Calculated properties

SnPb3S4 (space group R-3m, no. 166), on the lattice of Pb3SnSe4; PET-OMAD-S (machine-learned potential) (remark: without LO-TO splitting); highest optical phonon frequency at Γ: 202 cm^-1